Computed values

DFT (PBEsol) run on wurtzite Si0.5Ge0.5, biaxial ε∥ = +2.4%, (0001) plane finished: volume = 22.1 Å³ per atom
rVV10 run on trigonal Pt3SSe3Te2 (space group P3m1) finished: lowest optical phonon at the zone centre (negative if imaginary) = 23.57 cm⁻¹